DFT results

1. Mo4P3Te2 in R3m: r2SCAN+D4 depth of a free layer's highest filled level below the vacuum's 3.95 eV, step in the vacuum level across a free layer 0.00 eV, calculated excess of a free layer's band gap over the crystal's 0.00 eV, net moment of a free layer 0 μB per nm², exfoliation energy 21.9 meV/Å²